Calculated properties

With PBE, we obtain for trigonal Sn3Si (#156) a formation energy of 0.1 eV/atom.